* Cd3MgTe2S2 (Fmm2): r2SCAN+rVV10+SOC formation energy -0.80 eV per atom